HSE06 gives ordered Cd$_{0.2}$Zn$_{0.8}$Se (R3m) (-1.5% biaxial strain parallel to (0001)) a volume of 23.8 Å³ per atom.

SevenNet-l3i5 (machine-learned potential) predicts that CdMgO2 (P4/mmm) has a volume of 12.0 Å³ per atom.